| Crystal | Space group | Functional | Mass per unit volume [g cm⁻³] | Formation energy ΔEcp relative to the most competing phases [meV per atom] | Cohesive energy (E_coh) [eV/atom] | Density of states at the Fermi energy [per eV per atom] |
|---|---|---|---|---|---|---|
| Zr6Ta2NbC2N7 | P63mc | r²SCAN | 8.89 | 41 | 7.41 | 0.23 |